Calculated properties

formula; symmetry; functional; formation energy per atom [eV/atom]
HgPb4; R-3m; r²SCAN; 0.01
MgHg₂Se₃; No. 9; HSE06; -0.68